{"formula": "unfunctionalized (0001) face of hexagonal La₂O₃", "case": "O atom (in ClMoO2; bonded to Mo, and to La of the surface; one of 2 alike) of the adsorbed product of the step MoO2Cl2 → MoO2Cl* + Cl*, surface concentration Γ = 0.83 nm⁻²", "xc": "PBEsol ΔSCF on r2SCAN+rVV10 geometries", "remark": "not checked against measurements; the product may have lower forms; a little less sure, as it converged slowly", "core-level O 1s binding-energy shift (relative to O bonded to Mo in gaseous MoO2Cl2) [eV]": -4.01}
{"formula": "low-density a-InGaZnO₄ (ρ = 5.24 g/cm³)", "case": "O atom (neighbours Ga at 1.91 Å (which has 4 O), In at 2.14 Å (5 O), In at 2.25 Å (6 O), In at 2.38 Å (5 O); 2.7 Å from the defect) at an O vacancy holding one H (charge +1; as H on metal; the missing O was bonded to 2 In and 1 Ga; nearest metals Ga at 1.8 Å, In at 2.3 Å, In at 2.4 Å, Ga at 3.3 Å and In at 3.4 Å)", "xc": "LAK ΔSCF on r2SCAN geometries", "remark": "not checked against measurements; a learned potential made the glass; without the cell's charged background, about 0.2 eV higher per unit of positive charge", "core-level O 1s binding-energy shift (relative to its element's mean in the defect-free film) [eV]": 0.19}